1. SnGe3Se2S2 in Pm: DFT-PBEsol mean distance from Ge to its 6 nearest neighbours 2.809 Å
2. SnGe2SiO8 in No. 6: DFT-PBEsol mean distance from Ge to its 6 nearest neighbours 1.906 Å, mean distance from Sn to its 6 nearest neighbours 2.028 Å
3. Cd2Zn2SnGeO8 in Pmm2: DFT-PBE mean distance from Ge to its 6 nearest neighbours 2.006 Å
4. Hf3Ge3N4O6 in No. 38: DFT-PBEsol mean distance from Ge to its 6 nearest neighbours 2.023 Å
5. ZrGe2Si3N8 in No. 12: DFT-PBE mean distance from Ge to its 6 nearest neighbours 2.039 Å, mean distance from Zr to its 6 nearest neighbours 2.124 Å
6. ZrGe3O8 in No. 10: DFT-PBEsol mean distance from Ge to its 6 nearest neighbours 1.915 Å
7. ordered Ge0.75Si0.25O2 in No. 12: DFT-PBEsol mean distance from Ge to its 6 nearest neighbours 1.889 Å
8. Ge2ZrTiO8 in No. 3: DFT-PBE mean distance from Ge to its 6 nearest neighbours 1.939 Å
9. SnGeSi2O8 in No. 44: DFT-r2SCAN mean distance from Ge to its 6 nearest neighbours 1.896 Å
10. Y2Re4SiGeC2 in No. 38: DFT-r2SCAN mean distance from Ge to its 6 nearest neighbours 2.531 Å
11. GeBiSbTe4 in No. 12: DFT-r2SCAN mean distance from Ge to its 6 nearest neighbours 2.970 Å
12. Pd2Pt2SiGe3 in No. 6: DFT-PBEsol mean distance from Ge to its 6 nearest neighbours 2.571 Å, mean distance from Si to its 6 nearest neighbours 2.516 Å